Simulation summary

Q: What does r²SCAN give for Ga8As7N (F-43m)?
A: The B$_0$ is 77 GPa.

Task: estimate the r²SCAN result for MgZn$_3$Se$_4$ (P$\bar{4}$3m).
Answer: B$_0$ 60 GPa

Task: estimate the r²SCAN result for Y$_5$Ru$_4$In (P4/mmm).
Answer: B$_0$ 98 GPa

Q: What does r²SCAN give for LaMn$_4$Sn$_6$ (I$\bar{4}$2m)?
A: The B$_0$ is 46 GPa.

Q: What does r²SCAN give for Sc$_2$Pt$_2$Ga (Immm)?
A: The B$_0$ is 141 GPa.

Q: What does r²SCAN give for Sr$_2$ZnSi$_2$ (C2/m)?
A: The B$_0$ is 48 GPa.

Task: estimate the r²SCAN result for VCoB3 (Cmcm).
Answer: B$_0$ 307 GPa

Q: What does r²SCAN give for Ti3Co2In3 (P-62m)?
A: The B$_0$ is 122 GPa.

Task: estimate the r²SCAN result for Y$_2$MgHf (P4/mmm).
Answer: B$_0$ 50 GPa

Task: estimate the r²SCAN result for Sc$_4$CSeS$_2$ (P2/m).
Answer: B$_0$ 109 GPa

Q: What does r²SCAN give for NbNiPd6 (Fmmm)?
A: The B$_0$ is 197 GPa.

Q: What does r²SCAN give for LiCaPb (P$\bar{6}$m2)?
A: The B$_0$ is 33 GPa.

Q: What does r²SCAN give for Yb$_4$Os$_7$Ge$_6$ (Im$\bar{3}$m)?
A: The B$_0$ is 178 GPa.

Task: estimate the r2SCAN+U result for BaCuFeF7 (Cc).
Answer: B$_0$ 66 GPa

Task: estimate the r²SCAN result for ThAgAsO (P4/nmm).
Answer: B$_0$ 117 GPa

Task: estimate the r²SCAN result for GdMnSi (P4/nmm).
Answer: B$_0$ 80 GPa

Q: What does r²SCAN give for Ca4Ga3Sn (Pmm2)?
A: The B$_0$ is 41 GPa.

Task: estimate the r2SCAN+U result for ZnNiTiO4 (Imma).
Answer: B$_0$ 182 GPa

Task: estimate the r²SCAN result for Mg$_5$Pt$_2$ (Ibam).
Answer: B$_0$ 81 GPa

Task: estimate the r²SCAN result for NaAuGe (Imm2).
Answer: B$_0$ 61 GPa

Q: What does r2SCAN+rVV10 give for Ta$_2$NbSe$_6$ (C2/m)?
A: The B$_0$ is 42 GPa.

Q: What does r²SCAN give for Y$_2$Ru$_4$Ge$_3$P (P4mm)?
A: The B$_0$ is 152 GPa.

Task: estimate the r²SCAN result for Pt$_{12}$AlSn$_3$ (P4/mmm).
Answer: B$_0$ 227 GPa

Q: What does r²SCAN give for Co2AsP (Pmn21)?
A: The B$_0$ is 180 GPa.

Q: What does r²SCAN give for Ti$_4$C$_3$N (Pm$\bar{3}$m)?
A: The B$_0$ is 274 GPa.

Task: estimate the r²SCAN result for Gd$_3$InN (Pm$\bar{3}$m).
Answer: B$_0$ 86 GPa

Task: estimate the r2SCAN+rVV10 result for C$_6$H$_6$LaNO$_8$S (P$\bar{1}$).
Answer: B$_0$ 39 GPa

Task: estimate the r²SCAN result for YFe$_2$B$_2$ (P$\bar{1}$).
Answer: B$_0$ 121 GPa

Q: What does r²SCAN give for Ir$_2$ZnGa (P4/mmm)?
A: The B$_0$ is 242 GPa.

Task: estimate the r²SCAN result for Zr2Pt2AlBi (I-42d).
Answer: B$_0$ 135 GPa

Q: What does r2SCAN+U give for K2UF6 (P-62m)?
A: The B$_0$ is 52 GPa.

Task: estimate the r²SCAN result for La$_3$Co$_2$Si$_2$N$_3$ (I4/mmm).
Answer: B$_0$ 151 GPa